Simulation summary

| Compound | Space group | System | Method | Result |
|---|---|---|---|---|
| tetragonal Nb₄W₅ | I4/mmm | +1.2% [110] uniaxial strain | PBEsol+DMFT | largest long-lived d-shell local moment in the paramagnetic state 0.068 μ_B; maximum instantaneous local moment of a d shell 1.715 μ_B; mass enhancement m*/m 1.044 |
| tetragonal CaRhCoP₂ | I-4m2 | +1.5% (100) biaxial strain | PBEsol+DMFT | largest long-lived d-shell local moment in the paramagnetic state 0.399 μ_B; maximum instantaneous local moment of a d shell 1.415 μ_B; mass enhancement m*/m 1.506 |
| trigonal Fe₂In₃ | P-3m1 | +1% (0001) biaxial strain | PBEsol+DMFT | largest long-lived d-shell local moment in the paramagnetic state 1.810 μ_B; maximum instantaneous local moment of a d shell 2.296 μ_B; mass enhancement m*/m 4.780 |
| spinel Ni₂GeO₄ | - | 2.5 GPa | PBEsol+DMFT | largest long-lived d-shell local moment in the paramagnetic state 1.871 μ_B; maximum instantaneous local moment of a d shell 1.905 μ_B |